Computed values

Within HSE06, H interstitial near the amorphous HfO2/amorphous SiO2 interface (amorphous HfO2 layer, 1.8 Å away from interface 1, bonded to 1 oxygen when the charge is +1 and to 2 hafnium when it is -1) (remark: one site in one model; a metastable level; the H stays a proton, with its electrons on the stack's own atoms; not converged with the cell's size; its depth differs with its charge; this method missed its lab check) is found to have a transition level above valence band of amorphous HfO2 (+1/0) of 4.88 eV, a transition level below conduction band of amorphous HfO2 (+1/0) of 0.67 eV, a transition level above valence band of amorphous SiO2 (+1/0) of 5.69 eV and a transition level below conduction band of amorphous SiO2 (+1/0) of 1.78 eV.